First-principles data

r²SCAN predicts that monoclinic Sr2In5Sn4 (C2/m, No. 12) has a formation energy of -0.28 eV per atom. r²SCAN predicts that Sr3ScAl2O8 (C2/c) has a formation energy of -3.19 eV per atom.